First-principles data

r2SCAN+U run on MgSeO3·H2O in P1 finished: density = 3.02 g/cm³
r2SCAN run on Ti4TcSi3 in I4/mcm, no. 140 finished: density = 5.27 g/cm³, energy relative to competing phases = 53 meV/atom, E_coh = 5.66 eV/atom, DOS at E_F = 0.61 per eV per atom
PBE run on HfSnS3 in Pnma, no. 62 finished: density = 5.15 g/cm³, energy relative to competing phases = -9 meV/atom, E_coh = 4.89 eV/atom [measured: density = 5.578 g/cm³ (orthorhombic, calculated from X-ray cell)]
r2SCAN run on HgCrO4 in Cmcm finished: density = 5.85 g/cm³, energy relative to competing phases = -38 meV/atom, E_coh = 3.87 eV/atom [measured: HgCrO4 (monoclinic): density = 6.06 g/cm³ (298 K)]
r2SCAN+U run on AlV2O4 in I41/amd finished: density = 4.53 g/cm³, energy relative to competing phases = -49 meV/atom
r2SCAN run on CaSnN2 in I-42d finished: density = 4.91 g/cm³, E_coh = 4.29 eV/atom
r2SCAN+rVV10 run on Tl2Cu3FeSe4 in P4_2/mcm, no. 132 finished: density = 7.60 g/cm³, energy relative to competing phases = -29 meV/atom, E_coh = 3.65 eV/atom [measured: Tl2Cu3FeSe4 (bukovite, I4/mmm): density = 7.4 g/cm³ (calculated from X-ray cell)]
r2SCAN run on La2CdGa2 in P4/mbm, no. 127 finished: density = 6.68 g/cm³, energy relative to competing phases = 57 meV/atom, E_coh = 3.51 eV/atom, DOS at E_F = 0.84 per eV per atom